Simulation summary

formula & symmetry & theory & electrons per atom (filled shells, Ge 4p) & band centre from the Fermi level (filled shells, Ge 4p) [eV] \\
\hline
Mn₃YGe₂ & C2/m & r2SCAN & 3.4 & -3.26 \\